## LaPt2Zn4 (P42/mnm), (310) surface
r2SCAN meta-GGA results
WF: 3.57 eV

## Hf5CrSb2 (I4/mcm)
r2SCAN meta-GGA results
theoretical energy gap: 0.00 eV

## BiScTe3 (P21/m)
HSE06 hybrid DFT results
theoretical energy gap: 1.16 eV

## ZrMn4Ni15 (P4/mmm)
r2SCAN meta-GGA results
equilibrium crystal shape (ECS) elongation: 1
degree of flatness of the equilibrium particle shape: 1.06
average surface energy γ_avg of the Wulff particle: 2.246 J/m2
formation energy of a 5 nm nanoparticle: -0.023 eV atom⁻¹
sphericity (Wulff construction): 0.95

## Mn2V3O8 (C2/m), (40-1) surface
r2SCAN meta-GGA results
specific surface energy: 0.83 J/m2

## alpha-thorium disilicide, (110)-oriented surface
r2SCAN meta-GGA results
specific surface energy: 0.97 J/m2

## wurtzite-stannite copper cadmium germanium sulfide (Pmn21)
r²SCAN+rVV10 results
energy separation to the next conduction band at the CBM: 0.71 eV
smallest separation ΔE_min to the next band for near-edge hole states: 0.00 eV
hole effective mass in the lightest direction: 0.53 m0
hole effective mass in the heaviest direction: 1.85 m0
absolute VBM offset between spin channels: 0.00 eV
separation ΔE between the top valence band and the next lower band at the hole band edge: 0.08 eV

## dihafnium silicide (Hf2Si) (I4/mcm), (112)-oriented surface
r2SCAN meta-GGA results
specific surface energy: 2.39 J/m2